Cd2SeS (space group R3m) by HSE06 -> theoretical band gap 1.62 eV
Mo3Al2O12 (space group #60) by r2SCAN with the gap of HSE06, with independent particles -> film's extinction coefficient k at 193 nm 1.18, film's refractive index n at 193 nm 2.24